Calculated properties

| Crystal | System | Functional | Remark | Result |
|---|---|---|---|---|
| solid Mo(dmamp)2(NtBu)2 | molecular crystal, space group P-1, Z = 2 in the primitive cell, hypothetical structure based on the W analogue | PBE0-D4//rev-vdW-DF2 | the same calculation in rev-vdW-DF2 missed its lab check on differences between like compounds | latent heat of sublimation at 298 K 101.0 kJ mol⁻¹ |
| Sn_3 on H-terminated Si(100)-(2×1), one H per dimer atom | no chemical reaction with the support | r2SCAN+rVV10 | this method missed its lab check; rests on an intact structure that is metastable against reacting with the surface; the heaped form may be barely stable, or a saddle | relative energy of the upright or heaped isomer with respect to the flat-lying isomer -0.42 eV |